Simulation summary

Crystal  Symmetry  Functional  Mean distance from the Mg site to its 6 nearest neighbours [Å]
MgCu2SiO4  C2/m, monoclinic  r²SCAN  2.029
Bi2MgF8  C2/m, monoclinic  HSE06  1.997